Computed values

1. Cr3Te(110) surface in Fm-3m, film thickness 6.3 Å: DFT (LDA) (remark: doubtful) average nearest-neighbor distance 2.435 Å, height difference between the highest and lowest nuclei in the film 5.976 Å, minimum distance between any two atoms 2.357 Å
2. GaAl2Sb3(010) surface in Imm2, film thickness 13.0 Å: DFT (PBEsol) average nearest-neighbor distance 2.659 Å, height difference between the highest and lowest nuclei in the film 11.43 Å, minimum distance between any two atoms 2.646 Å
3. In2AlSb2As in P3m1, (11-20) surface, 4.4 Å film: DFT (PBEsol) average nearest-neighbor distance 2.603 Å, height difference between the highest and lowest nuclei in the film 3.104 Å, minimum distance between any two atoms 2.435 Å
4. WZ AlAs(11-20) surface, film thickness 10.0 Å: DFT (PBEsol) average nearest-neighbor distance 2.434 Å, height difference between the highest and lowest nuclei in the film 8.419 Å, minimum distance between any two atoms 2.402 Å
5. Mg(0001) surface in R-3m, film thickness 13.0 Å: DFT (PBEsol) average nearest-neighbor distance 3.166 Å, height difference between the highest and lowest nuclei in the film 10.39 Å, minimum distance between any two atoms 3.166 Å
6. Ir3Rh(010) surface in C2/m, film thickness 8.1 Å: DFT (PBEsol) average nearest-neighbor distance 2.588 Å, height difference between the highest and lowest nuclei in the film 6.539 Å, minimum distance between any two atoms 2.571 Å
7. WMoSb2 in P-6m2, (11-20) surface, 5.4 Å film: DFT (PBE) average nearest-neighbor distance 2.609 Å, height difference between the highest and lowest nuclei in the film 4.482 Å, minimum distance between any two atoms 2.250 Å
8. PbSiGe2(11-20) surface in P3m1, film thickness 6.3 Å: DFT (PBE) average nearest-neighbor distance 2.515 Å, height difference between the highest and lowest nuclei in the film 5.370 Å, minimum distance between any two atoms 2.373 Å
9. NbCrGe in P-62m, (10-10) surface, 11.6 Å film: DFT (PBEsol) (remark: doubtful) average nearest-neighbor distance 2.495 Å, height difference between the highest and lowest nuclei in the film 10.04 Å, minimum distance between any two atoms 2.365 Å
10. AuGaAl in F-43m, (110) surface, 6.5 Å film: DFT (PBE) average nearest-neighbor distance 2.649 Å, height difference between the highest and lowest nuclei in the film 4.751 Å, minimum distance between any two atoms 2.625 Å
11. rock-salt PbTe(001) surface, film thickness 9.6 Å: DFT (PBEsol) average nearest-neighbor distance 3.126 Å, height difference between the highest and lowest nuclei in the film 6.358 Å, minimum distance between any two atoms 3.073 Å
12. Co3Pd(100) surface in Imm2, film thickness 6.4 Å: DFT (PBEsol) average nearest-neighbor distance 2.388 Å, height difference between the highest and lowest nuclei in the film 5.424 Å, minimum distance between any two atoms 2.330 Å
13. Fe3Sn in P63/mmc, (0001) surface, 8.5 Å film: DFT (PBEsol) average nearest-neighbor distance 2.498 Å, height difference between the highest and lowest nuclei in the film 6.964 Å, minimum distance between any two atoms 2.436 Å
14. Ga2PAs(11-20) surface in R3m, film thickness 3.9 Å: DFT (LDA) average nearest-neighbor distance 2.308 Å, height difference between the highest and lowest nuclei in the film 2.564 Å, minimum distance between any two atoms 2.263 Å
15. PtNiSi(110) surface in F-43m, film thickness 9.8 Å: DFT (PBE) average nearest-neighbor distance 2.370 Å, height difference between the highest and lowest nuclei in the film 7.945 Å, minimum distance between any two atoms 2.327 Å
16. CdO(001) surface in Fm-3m, film thickness 14.1 Å: DFT (r2SCAN) average nearest-neighbor distance 2.347 Å, height difference between the highest and lowest nuclei in the film 11.76 Å, minimum distance between any two atoms 2.338 Å
17. Mg2CaCl6 in C2/m, nanosheet, 2-layer stack: r2SCAN+D3(BJ) average nearest-neighbor distance 2.517 Å, thickness d from the bottommost to the topmost atom 8.710 Å, mean interlayer d-spacing 5.854 Å
18. TiW3 in Cmmm, (010) surface, 6.7 Å film: DFT (PBEsol) average nearest-neighbor distance 2.685 Å, height difference between the highest and lowest nuclei in the film 4.564 Å, minimum distance between any two atoms 2.658 Å
19. AgNO2 in Imm2, nanosheet, 5-layer stack: PBE+D3(BJ) average nearest-neighbor distance 1.479 Å, thickness d from the bottommost to the topmost atom 16.42 Å, mean interlayer d-spacing 3.510 Å
20. ZnSiN2 in P3m1, (11-20) surface, 9.2 Å film: DFT (PBE) average nearest-neighbor distance 1.774 Å, height difference between the highest and lowest nuclei in the film 8.355 Å, minimum distance between any two atoms 1.643 Å
21. B20 RuSi(001) surface, film thickness 11.8 Å: DFT (PBE) average nearest-neighbor distance 2.406 Å, height difference between the highest and lowest nuclei in the film 10.17 Å, minimum distance between any two atoms 2.384 Å
22. Bi2O2Te(101) surface in I4/mmm, film thickness 11.5 Å: DFT (PBE) average nearest-neighbor distance 2.429 Å, height difference between the highest and lowest nuclei in the film 9.843 Å, minimum distance between any two atoms 2.196 Å
23. CaFCl in P3m1, nanosheet, layer count 1: PBE+D3(BJ) average nearest-neighbor distance 2.510 Å, thickness d from the bottommost to the topmost atom 10.75 Å, a 3.925 Å
24. CrFe2 in Fmmm, (001) surface, 5.9 Å film: DFT (PBEsol) (remark: not the ground state) average nearest-neighbor distance 2.384 Å, height difference between the highest and lowest nuclei in the film 3.834 Å, minimum distance between any two atoms 2.384 Å